{"formula": "amorphous In-Ga-Zn oxide (In:Ga:Zn = 1:3:6)", "case": "Ga atom (bonded to 4 O; 3.97 Å from the defect) at an O vacancy (charge 0; the missing O was bonded to 2 Ga and 2 Zn; nearest metals Ga at 1.5 Å, Zn at 1.6 Å, Zn at 2.3 Å, Ga at 2.7 Å and Ga at 3.5 Å)", "xc": "r2SCAN", "remark": "such values missed their lab check; a learned potential made the glass", "⁷¹Ga C_Q [MHz]": 15.2, "EFG asymmetry parameter η": 0.61}
{"formula": "α-cristobalite SiO₂(101) with 4.9 Q³ silanols/nm²", "case": "O atom (in C8H24N4O3Ta; bonded to H and O) of the adsorbed product of the step O-Ta(NMe2)4* + O3 → O-Ta(NMe2)3(NMeCH2-OOOH)* (earlier: Ta(NMe2)5 binds at O-H and loses NMe2 as HNMe2), surface coverage 0.61 nm⁻²", "xc": "HSE06 ΔSCF on r2SCAN+rVV10 geometries", "remark": "its lab check passed, but had no case like this; the product may have lower forms; less sure, as electrons probably drifted into a level that the hole pulls down", "O 1s BE (vs. E_vac of the adsorbate-free surface, one-point calibration to experiment) [eV]": 539.62, "O 1s core-level shift with respect to the substrate line [eV]": 1.67}
{"formula": "Ti at the Rh(111)/TiN(001) coincidence interface", "case": "one solute atom per 1.00 nm², with TiN strained 2.4% and -0.8% to fit a 16:11 surface-cell match at 4.3° rotation", "xc": "RPBE", "remark": "not checked against measurements; an idealized interface, with no sites tried inside the TiN", "ΔE_seg for the most stable segregation site, bulk Rh substitutional reference (negative = attractive) [eV]": -0.14}
{"formula": "third intermediate in the aqueous cleavage of the Si-N bond of SiF3-N(SiH3)2 (a cluster model of silicon nitride) by F⁻", "case": "4 further explicit waters, etchant at 1 mol/L, associative path; at this point: adduct", "xc": "B3LYP-D4/C-PCM", "length of the Si–N bond to the leaving group [Å]": 2.042, "d(Si–O) of the new bond [Å]": 1.735, "entering group–reaction centre–leaving group bond angle [degrees]": 90}
{"formula": "clean m-HfO₂(1̄11)", "case": "surface Hf atom (bonded to 6 O, and to Br of the adsorbate; 1.3 Å below the adsorbate-free surface's top heavy atom; one of 4 alike) beside reacted SiBr4 (split into Br3Si (on Hf and O) and Br (on Hf)), surface coverage 0.76 nm⁻²", "xc": "PBEsol ΔSCF on r2SCAN+rVV10 geometries", "remark": "its lab check passed, but had no case like this; its calibration, in a metal, may not carry over; other products may be lower; less sure for a transition metal in a compound", "Hf 4f7/2 BE (vs. E_vac of the adsorbate-free surface, one-point calibration to experiment) [eV]": 21.23}
{"formula": "surface-hydroxylated anatase TiO₂(001) (4.7 OH_t/nm²)", "case": "Ti atom (bonded to 4 Cl, and to O of the surface) of intact adsorbed TiCl4, surface coverage 0.78 nm⁻²", "xc": "HSE06 ΔSCF on r2SCAN+rVV10 geometries", "remark": "its lab check passed, but had no case like this; the real surface's full reconstruction is left out; its calibration, in a metal, may not carry over; a bond of the surface opens; less sure, as electrons probably drifted into a level that the hole pulls down; less sure for a transition metal in a compound", "Ti 2p3/2 BE (vs. E_vac of the adsorbate-free surface, one-point calibration to experiment) [eV]": 463.77}
{"formula": "CH₃CH₂OH* → CH₃CH₂O* + H* on EtCp-precovered Mo(110) (2.3 EtCp/nm²)", "case": "1.75 nm² surface supercell", "xc": "harmonic transition-state theory on r2SCAN+rVV10//rev-vdW-DF2", "remark": "the same calculation in rev-vdW-DF2 missed its lab check on clean surfaces' barriers", "log10 of the forward rate constant in s⁻¹ at 200 °C": 11.4, "log10 of the forward rate constant in s⁻¹ at 300 °C": 11.4, "log10 of the forward rate constant in s⁻¹ at 400 °C": 11.5, "log10 of the site-normalized backward rate constant in s⁻¹ at unit coverages, 300 °C": -4.8}
{"formula": "hydroxylated α-Al₂O₃(0001) slab carrying 15.3 bridging OH groups per square nanometer of surface", "case": "C atom (in a molecule with no bond to the surface; bonded to 2 N) of intact adsorbed 1,3-dimethylimidazol-2-ylidene, surface coverage 0.73 nm⁻²", "xc": "PBEsol ΔSCF on r2SCAN+rVV10 geometries", "remark": "not checked against measurements", "C 1s binding energy shift with respect to the C atom bonded to 2 N in IMe vapour [eV]": -0.25}
{"formula": "Mn substituting for Co at the coincidence interface of Si-terminated CoSi₂(111) with Si-terminated 3C-SiC(111)", "case": "one solute atom per 1.10 nm², with SiC strained 1.5% and 1.5% to fit a 9:13 surface-cell match at 13.9° rotation", "xc": "r2SCAN", "remark": "this method missed its lab check; an idealized interface, with no sites tried inside the SiC", "Rice-Wang ΔW_sep per solute, solute retained on the cleaved CoSi₂ surface (< 0 embrittling) [eV]": -0.14, "ΔW_sep (solute on the CoSi₂ fracture surface) [J/m^2]": -0.02}
{"formula": "wurtzite GaN", "sg": "P63mc", "case": "Fe on Ga's site next to Si on Ga's site, charge +1, spin 5/2, about C1 symmetry, nucleus: Ga with 4 N at 1.94 to 1.96 Å, 3.19 Å from the atom with the most spin", "xc": "r2SCAN on HSE06 geometries", "remark": "the isotropic part lacks core polarization; in a test radical the isotropic part was over 25% off the all-electron value", "Fermi contact term for ⁶⁹Ga [MHz]": 7.57, "Ga-69 dipolar hyperfine constant A_dip (A∥ = A_iso + 2A_dip) [MHz]": 1.13}
{"formula": "Si₂CN₄", "sg": "Aea2, #41", "case": "tungsten replacing silicon", "xc": "r2SCAN", "remark": "this charge state isn't settled", "Q_Bader(W), q = -1 [e]": 1.74}
{"formula": "C_O-H complex near the a-Al₂O₃/a-InGaZn₄O₇ interface", "case": "at a depth of 6.6 Å in amorphous InGaZn₄O₇ from interface 1", "xc": "HSE06", "remark": "one site in one model; includes a wider rearrangement of the stack; the passivant doesn't stay bonded at the defect; not checked against measurements", "dissociation energy for release of a free H atom, defect charge q = +2 in both initial and final states [eV]": 1.66, "dissociation energy for release of a free H atom, defect charge q = +1 in both initial and final states [eV]": 3.21, "dissociation energy for release of a free H atom, defect charge q = 0 in both initial and final states [eV]": 2.82, "dissociation energy for release of a free H atom, defect charge q = -1 in both initial and final states [eV]": 4.02, "dissociation energy for release of a free H atom, EF = E_CBM of a-InGaZn₄O₇ [eV]": 2.73}
{"formula": "InAlP2", "sg": "P-4m2", "case": "Ru on In's site, with the pure elements as reservoirs", "xc": "HSE06", "remark": "a hybrid suits this metal reservoir poorly; not checked against measurements", "midgap formation energy [eV]": 1.64, "thermodynamically stable charge state at EF = E_VBM + Eg/2 [e]": 0.00, "formation energy at the VBM for charge state +1 [eV]": 0.83, "formation energy at the VBM for charge state 0 [eV]": 1.64, "formation energy at the VBM for charge state -1 [eV]": 3.07, "formation energy at the VBM for charge state -2 [eV]": 5.11}
{"formula": "the gas-phase ligand exchange SiH(N(CH3)2)3 + BH3 → SiH2(N(CH3)2)2 + BH2N(CH3)2", "xc": "transition-state theory with Eckart tunneling on ωB97M-V//ωB97X-D3(BJ)", "remark": "not checked against measurements; overstated, as the saddle lies below the reactants", "log10 rate constant (cm3 molecule-1 s-1, 100 °C, high-P limit)": -9.6, "log10 rate constant (cm3 molecule-1 s-1, 200 °C, high-P limit)": -10.3, "log10 rate constant (cm3 molecule-1 s-1, 300 °C, high-P limit)": -10.9, "log10 rate constant (cm3 molecule-1 s-1, 400 °C, high-P limit)": -11.4}
{"formula": "aqueous oxidation of the Si-Ge bond of SiH2-Ge on an edge of a ten-atom cage cut from silicon and capped with H, as on a (100) face, with Si elsewhere (a cluster model of SiGe) by peracetic acid", "case": "3 additional explicit water molecules, 1 M etchant, single-step oxidation", "xc": "ωB97M-V/SMD//B3LYP-D4", "remark": "this method missed its lab check; a structure keeps a stray imaginary mode", "electronic energy of the transition state relative to the separated reactants (Ge-O forms, Si-O forms, Si-Ge breaks, O-O breaks and H transfer) [kJ/mol]": 67.6}
{"formula": "Ge", "case": "complex formed by tin on a lattice site and nitrogen on a lattice site, μ_tot(q = 0) = 1 μB, μ_tot(q = -1) = 0 μB", "xc": "r2SCAN", "remark": "such values missed their lab check", "E(q = -1, Req of q = 0) − E(q = -1, Req of q = -1) [eV]": 0.02}
{"formula": "reaction Ti(CH3)2(Cp)* → Ti(CH3)(Cp)* + CH3* on Si/Ti-terminated Ti5Si3(0001)", "xc": "rev-vdW-DF2", "remark": "this method puts whole depositions too far uphill; the program warned about an electronic state", "reaction energy with each species adsorbed separately [eV]": -0.91}
{"formula": "slab of Pca2_1 ZrO₂(111) in contact on both sides with the (111) surface of short-circuited chromium electrodes", "case": "6 cation planes thick, bcc Cr strained to fit the film, abrupt single-domain model, polarization counted from cubic fluorite, at the interface that the polarization points toward", "xc": "r2SCAN+rVV10", "remark": "not checked against measurements; the electrode is strained by up to 6.5%; an electrode reconstructed", "areal density of O(film)–Cr(electrode) contacts [per nm²]": 8.8, "shortest distance from a film oxygen atom to an electrode chromium atom [Å]": 1.85, "mean contact distance d(O_film–Cr_electrode) [Å]": 1.95, "areal density of Zr(film)–Cr(electrode) contacts [per nm²]": 30.6, "shortest distance from a film zirconium atom to an electrode chromium atom [Å]": 2.74, "mean contact distance d(Zr_film–Cr_electrode) [Å]": 3.29}
{"formula": "Zn_Al near the a-Al₂O₃/a-In₃GaZn₂O₈ interface", "case": "a-In₃GaZn₂O₈ side, 0.3 Å from interface 1, site with 5 O nearest neighbors", "xc": "r2SCAN", "remark": "one site in one model; shallow levels aren't counted", "most stable defect charge state with the Fermi energy at the amorphous In₃GaZn₂O₈ valence-band edge [e]": 0.00, "thermodynamically stable charge state for EF at the a-In₃GaZn₂O₈ CBM [e]": -1}
{"formula": "γ-InSe", "sg": "R3m", "case": "Sn on Se's site, on the 3a site with 3 In neighbours at a mean 2.65 Å", "xc": "r2SCAN+rVV10 with HSE06 band edges", "remark": "a further charge may be stable", "most positive thermodynamically stable charge state [e]": 2}
{"formula": "amorphous InGaZnO4 of low density (4.75 g/cm³)", "case": "hydroxyl's O at interstitial H (charge +1)", "xc": "LAK with a full core hole on r2SCAN geometries", "remark": "such values missed their lab check; a learned potential made the glass; some sites aren't minima in HSE06; some sites include a lasting rearrangement of the glass", "average shift in the center of gravity of the O K-edge absorption spectrum relative to the same atom without the defect (33 sites) [eV]": 0.90, "O K-edge absorption centroid shift relative to the same atom without the defect, minimum over 33 sites [eV]": 0.49, "defect-induced shift of the O K-edge XAS centroid for the same atom (highest of 33 sites) [eV]": 1.36, "O K-edge NEXAFS centroid shift scatter (1σ, N = 33 sites) [eV]": 0.22, "shift in the centre of gravity of the O K-edge absorption with respect to the same atom in the absence of the defect, mean across the 4 sites with 1 Ga and 1 Zn bonded neighbours [eV]": 0.86, "mean change in the first moment of the O K-edge absorption spectrum of each atom on introducing the defect, over the 4 O atoms bonded to 2 In [eV]": 0.92}
{"formula": "grain boundary diffusion of Hf along the Σ5 (210)[001] symmetric tilt grain boundary in fcc Ir", "xc": "r2SCAN", "remark": "this method missed its lab check", "ΔE_seg (reference: most stable solute site in bulk Ir, negative = segregation favored) [eV]": -0.79}
{"formula": "gaseous TiHF2", "case": "name: difluorohydridotitanium", "xc": "G0W0@ωB97X-D3(BJ)//ωB97X-D3(BJ)", "remark": "not checked against measurements", "binding energy of occupied level 7 counted down from the HOMO, degenerate levels counted once [eV]": 16.2, "binding energy of occupied level 8 counted down from the HOMO, degenerate levels counted once [eV]": 35.9}
{"formula": "polar orthorhombic (Pca21) ZrO2 with Lu on 6.25% of the cation sites and compensating vacancies on 1.56% of the O sites", "case": "(001) film at +2% biaxial strain, one quasi-random Zr30Lu2O63 cell, uniform polarization reversal with oxygen crossing the cation planes, through Pbcm", "xc": "LDA", "remark": "the same calculation in r2SCAN+rVV10 missed its lab check; real films switch at far lower fields", "intrinsic coercive field from the maximum slope of the switching path, forward [MV/cm]": 15.0, "intrinsic coercive field for backward switching, from the steepest slope of the energy path [MV/cm]": 14.3}
{"formula": "bare Pt(111)", "case": "C atom (in C2H6In; bonded to 3 H and In; one of 2 alike) of the adsorbed product of the step InMe3 → InMe2* + Me*, coverage 0.94 per nm²", "xc": "r2SCAN on r2SCAN+rVV10 geometries", "remark": "the program warned about the relaxation's electronic state; the product may have lower forms", "ground-state q_Bader(C) [e]": -0.41, "final-state Bader charge of C, including the core-hole charge [e]": -1.21, "screening electrons gained by the adsorbate with the core hole (Bader count, which overstates charge transfer)": 0.52}
{"formula": "a-Ga₂O₃", "case": "O atom (neighbours Ga at 1.82 Å (which has 5 O), Ga at 1.90 Å (5 O), Ga at 1.95 Å (5 O)), pristine, quenched model 3, 1 eV broadening, energies calibrated against the measured ZnO peak", "xc": "LAK with a full core hole on r2SCAN geometries", "remark": "such values missed their lab check; a learned potential made the glass", "O K-edge absorption onset at a cross section of 0.25 Mb [eV]": 532.23, "centroid energy of the O K-edge absorption spectrum between 528 and 548 eV [eV]": 539.20, "photon energy of the 1st of 4 absorption maxima at the oxygen K edge [eV]": 534.4, "O K-edge XAS peak position (peak 2 of 4) [eV]": 536.0, "O K-edge absorption peak energy (3rd of 4 peaks) [eV]": 540.5, "position of the 4th of 4 absorption peaks at the O K edge [eV]": 544.6}
{"formula": "Ti-substituted wurtzite Zn₀.₆₇Mg₀.₃₃O (cation-site fraction 4.17%) with compensating cation vacancies (cation-site fraction 4.17%)", "case": "zero stress, one Zn₂₈Mg₁₆Ti₂O₄₈ special quasirandom structure (SQS)", "xc": "r2SCAN+rVV10", "remark": "the cell is held, and may deform if free", "effective IR-active phonon frequency for E ⊥ c [cm⁻¹]": 440, "effective polar phonon frequency along c [cm⁻¹]": 279}
{"formula": "one sulfur atom incorporated substitutionally on the silicon sublattice of tetragonal MoSi₂ at 2.3 Å below the Mo/Si-terminated (110) surface", "xc": "RPBE on rescaled rev-vdW-DF2 geometries", "remark": "the same calculation in rev-vdW-DF2 missed its lab check on pure metals", "substitution energy ΔE_sub (S reservoir: H₂S gas minus H₂, Si reservoir: solid Si) [eV]": 1.49, "seg. energy (ref. like site at depth 4.5 Å, negative favors this site) [eV]": -0.22}
{"formula": "the reaction Zr(C2H5)Cp2Cl* + H* → ZrCp2Cl* + C2H6* on Al-terminated D023-ZrAl3(110)", "xc": "RPBE//rev-vdW-DF2", "remark": "a lower minimum lies just before the saddle", "barrier height from the separately adsorbed reactants [eV]": 1.04}
{"formula": "amorphous GeSe", "case": "reaction Ge-Se + CH3OH → Ge-OCH3 + H-Se of one molecule with one Ge-Se bond, at one 2.36 Å bond picked for a low transition state, with the attacked Ge bonded to 4 Se, and the leaving Se to 2 Ge at an angle of 97° to the bond", "xc": "rev-vdW-DF2 on r2SCAN+rVV10 geometries", "remark": "barely checked against measurements; a learned potential made the glass; probably about 0.2 eV too low, to judge by coupled cluster on molecules; a higher saddle may lie on the way", "energy of the activated complex relative to the free gas and the bare glass [eV]": 0.57, "Ea (from the molecule's lowest state next to the bond) [eV]": 1.28}
{"formula": "Hf₀.₅Zr₀.₅O₂ (polar orthorhombic, No. 29) doped with Ge and Ce on 6.25% and 6.25% of the cation sites respectively", "case": "cell and ions relaxed to zero stress, single Hf₁₄Zr₁₄Ge₂Ce₂O₆₄ SQS cell, single-domain state, 1 along the long axis, 3 along P measured from the fluorite phase", "xc": "PBEsol", "remark": "not checked against measurements", "piezoelectric strain coefficient d33,f of a laterally clamped film, along c [pm/V]": -4.96}
{"formula": "a-InZnO (In:Zn = 2:1)", "case": "O atom (bonded to 2 In and 2 Zn; 3.55 Å from the defect) at an O vacancy (charge 0; the missing O was bonded to 3 In; nearest metals In at 1.7 Å, In at 2.1 Å, In at 3.4 Å, In at 3.6 Å and In at 3.8 Å)", "xc": "HSE06 on r2SCAN geometries", "remark": "such values missed their lab check; a learned potential made the glass; it may ionize in a larger cell; the sign means little, as η is near 1", "oxygen-17 quadrupolar coupling C_Q [MHz]": 3.50}